Simulation summary

At the r2SCAN+rVV10 level, magnesium bismuth antimonide (Mg5BiSb2) in Immm shows a DOS at the Fermi level of 0.21 per eV per atom. According to DFT-r2SCAN, YMnRu intermetallic in Imma has a bulk modulus K of 112 GPa. At the r2SCAN+rVV10 level, C2HN3PbS in Pbca shows a minimum C–H interatomic distance of 1.08 Å, a minimum C–N interatomic distance of 1.33 Å, a minimum C–S interatomic distance of 1.74 Å and a minimum Pb–N interatomic distance of 2.44 Å. According to DFT-r2SCAN, SrYAu intermetallic in P4/nmm has a mean Bader effective charge QB of Sr of 1.25 e, a mean Bader effective charge QB of Y of 1.44 e and a mean Bader effective charge QB of Au of -2.69 e. According to DFT-r2SCAN, K2C2O4 in Pbam has a potassium 3p occupation number per atom of 6.0, a K 3p-band center vs. VBM (occupied states) of -11.82 eV, a carbon 2p occupation number per atom of 1.9, a C 2p-band center vs. VBM (occupied states) of -6.19 eV, an oxygen 2p occupation number per atom of 4.8 and an O 2p-band center vs. VBM (occupied states) of -3.00 eV. At the DFT-r2SCAN level, SrIn3Al intermetallic in I4mm shows an atomic volume of 27.2 Å³/atom. At the DFT-r2SCAN level, HfPd2Zn3 intermetallic in P6/mmm shows an unscreened free-carrier plasma energy ħω_p of 5.23 eV, a lowest bare plasma energy over all polarisations of 4.57 eV, a lowest plasmon excitation energy of 12.27 eV, a −Re(ε)/Im(ε) at a wavelength of 633 nm of 0.38, a solar absorptance at zero transmittance of 37 % and a daylight transmission at 10 nm thickness of 32 %. At the DFT-r2SCAN level, cesium tungsten oxide (Cs2WO4) in C2/m shows a minimum W–O interatomic distance of 1.78 Å and a minimum Cs–O interatomic distance of 3.01 Å. According to DFT-r2SCAN, FeCo2Pt intermetallic in I4/mmm has an atomic volume of 12.4 Å³/atom. According to DFT-r2SCAN, scandium ruthenium platinum germanide (Sc3RuPt2Ge3) in Amm2 has a bulk modulus K of 157 GPa. At the DFT-r2SCAN level, Mg2IrPd intermetallic in P4/mmm shows an iridium 5d occupation number per atom of 8.7, an iridium 5d band centre (filled states only, Fermi level at zero) of -1.89 eV, a palladium 4d occupation number per atom of 9.6 and a palladium 4d band centre (filled states only, Fermi level at zero) of -3.01 eV. According to DFT-r2SCAN, Ti2Nb6Ru in C2/m has a hyperbolic window width of 0.00 eV and an average imaginary part of the interband relative permittivity (800–2500 nm) of 64. According to DFT-r2SCAN, titanium zinc gallium nitride (Ti4ZnGaN2) in P-6m2 has an atomic volume of 12.9 Å³/atom. At the DFT-r2SCAN level, Ti4InC2S in P-6m2 shows an imaginary dielectric function ε2 (interband only) at 3 eV of 12 and an imaginary dielectric function ε2 (interband only) at 5 eV of 11. At the DFT-r2SCAN level, lanthanum palladium gallium oxide (La3PdGa5O14) in P321 shows an energy offset between the first and second valence bands of 0.00 eV. At the r2SCAN+rVV10 level, barium gold phosphide (BaAu2P) in I-4m2 shows a mean Bader atomic volume of barium of 24.8 Å^3, a mean Bader atomic volume of gold of 27.1 Å^3 and a mean Bader atomic volume of phosphorus of 17.9 Å^3. According to r2SCAN+rVV10, calcium gadolinium antimonide (Ca3GdSb3) in Cc has a largest magnetic moment from the spin density integrated over an atomic sphere of 7.07 μB, an average spin splitting within 1 eV below the valence band maximum of 0.016 eV, an avg. spin splitting (CBM to CBM + 1 eV) of 0.021 eV and an energy by which the best altermagnetic configuration is favored over the best non-altermagnetic one of 0.3 meV per magnetic atom. At the r2SCAN+U level, cesium thallium plutonium chloride (CsTlPu2Cl8) in P2/m shows a net magnetization of 0.00 Bohr magnetons per atom. At the DFT-r2SCAN level, Ti2Ni3Al intermetallic in P4/mmm shows a real part of the dielectric function at 633 nm of 6.2 and an ε″(633 nm) of 9.4. According to DFT-r2SCAN, ScTi4Pt5 intermetallic in P4/mmm has a N(EF) with SOC of 0.64 per eV per atom and a cohesive energy Ec including the spin-orbit interaction of 5.83 eV per atom. According to r2SCAN+rVV10, Sr2P7Cl in C2/c has a CBM effective mass of 5.40 mₑ. At the DFT-r2SCAN level, LaTaNbRu2 intermetallic in I-4m2 shows an average imaginary part of the interband relative permittivity (800–2500 nm) of 29. At the DFT-r2SCAN level, V4Mo3Pt intermetallic in P4/mmm shows a shear modulus of 93.9 GPa, a Young's modulus E of 250 GPa, a Poisson's ratio σ of 0.33, a volumetric mass density of 10 g/cm^3, a bulk modulus under hydrostatic loading of 244 GPa and a universal anisotropic index of 0.43. According to DFT-r2SCAN, La3Pt8Ag intermetallic in R3m has a partial DOS of La 5d states at EF per eV and La atom of 0.47, a partial DOS of La 4f states at EF per eV and La atom of 0.060, a partial DOS of Pt 5d states at EF per eV and Pt atom of 0.43 and a partial DOS of Ag 4d states at EF per eV and Ag atom of 0.029.